formula & symmetry & system & functional & result \\
\hline
MgVRu₂ & No. 123 & neutral Mg-on-vanadium antisite (Mg_V), periodic cell with 32 atoms & HSEsol & density of states within about 0.4 eV of the Fermi level 0.593 states/eV per atom \\
Ba₂HfMoO₆ & No. 225 & substitutional K on the Ba site (KBa), on 1 of 8 sublattice sites & mBEEF & density of states within about 0.4 eV of the Fermi level 0.281 states/eV per atom; spin polarisation near the Fermi level 99.09 %; net spin moment of the cell 7 μB; largest spin moment on one atom 1.467 μB \\
Sr₃Si₅ & No. 157 & neutral Si-site vacancy (VSi) (8-fold site), periodic cell with 48 atoms & r²SCAN & density of states within about 0.4 eV of the Fermi level 0.286 states/eV per atom \\
LaZrNi₈B₂ & No. 191 & neutral La-on-Ni antisite (LaNi) (6-fold site), periodic cell with 36 atoms & r²SCAN & density of states within about 0.4 eV of the Fermi level 0.540 states/eV per atom \\
Nb₇C₃N₄ & No. 187 & substitutional B on the C site (BC) (site 2 of 2), dopant: B, 16.7% & r2SCAN-L & density of states within about 0.4 eV of the Fermi level 0.482 states/eV per atom \\
V₄NiGaC₂ & No. 187 & - & LDA & density of states within about 0.4 eV of the Fermi level 0.619 states/eV per atom \\
Y₈AuGe₅ & No. 82 & neutral Au-on-Ge antisite (AuGe) (site 1 of 2), periodic cell with 28 atoms & r2SCAN+SOC & density of states within about 0.4 eV of the Fermi level 0.596 states/eV per atom \\
ordered Sc₂Te₀.₅Se₀.₅ & No. 11 & substitutional Zr on the Sc site (ZrSc) (11-fold site), on 1 of 16 sublattice sites & r²SCAN & density of states within about 0.4 eV of the Fermi level 0.904 states/eV per atom \\